Calculated properties

Q: What does r²SCAN+rVV10 give for the reaction N-H* + Hf(NMe2)4 → N-Hf(NMe2)3* + HNMe2 (first ligand exchange) on β-Si3N4(10-10) surface with 4.5 NH2/nm² and 4.5 NH/nm² (slab model with a 1.32 nm² lateral cell)?
A: The length of the new Hf-N bond in the product is 2.11 Å.

Task: estimate the r²SCAN+rVV10 result for the reaction O-Hf(C5H5)(NMe2)2* + NH3 → O-Hf(NH2)(NMe2)2* + CpH (co-reactant's ligand exchange; following O-H* + HfCp(NMe2)3 → O-Hf(C5H5)(NMe2)2* + HNMe2; the grafted Hf is bonded to one O of the surface) on alpha-cristobalite SiO2 (101) surface, single silanol coverage 4.9 /nm² (slab model with a 1.63 nm² lateral cell).
Answer: length of the new Hf-N bond in the product 2.06 Å